First-principles data

YInAl (P-6m2) / DFT-r2SCAN / interband ε2 (3 eV) 16 / interband ε2 (5 eV) 6.3